Computed values

With PBE, we obtain for zircon-type CrCaO4 (remark: doubtful) a reciprocal of the direction-averaged inverse hole effective mass of 4.973 mₑ.

Calculations on orthorhombic WGeO4 in Cmmm, No. 65 with MS2 (remark: doubtful: it includes the strain energy of another functional's geometry) yield a heat of formation of -1.8 eV/atom.